DFT results

[SCAN] GaCuMg4 in I422, #97, at p = 6 GPa: calculated band gap = 0.0 eV
[r2SCAN] ZrSrO3 in R3c, #161 (remark: doubtful): calculated band gap = 4.3 eV
[r2SCAN0] AlIn7Sb8 in Amm2, #38, uniaxial [010] strain of -3%: calculated band gap = 1.4 eV
[PBEsol+DMFT] SnTaMoS6 in P3m1: calculated band gap = 0.0 eV
[HSEsol] Ga2In in I4/mmm, #139: calculated band gap = 0.0 eV
[PBEsol] NaSbO3 in Cmcm, #63, uniaxial [010] strain of +1%: calculated band gap = 0.9 eV [experimental value: unstrained NaSbO3 (ilmenite, R-3): band gap 3.6 eV]
[LAK] Co2MoCrTi4 in P4/mmm, #123: calculated band gap = 0.0 eV
[r2SCAN] Hf2VMoN2 in Amm2: calculated band gap = 0.0 eV